First-principles data

interstitial H in amorphous InGaZnO4 of low density (5.24 g/cm³) (168-atom sample no. 4) was studied in DFT-HSE06 (remark: a learned potential made the glass; not checked against measurements; the RPA puts such levels lower in energy), where its transition level below conduction band (+1/-1, between each charge's most stable site, counting only the hydride at -1) equals -0.68 eV and its transition level below conduction band (+1/-1, between each charge's most stable site) equals -0.28 eV.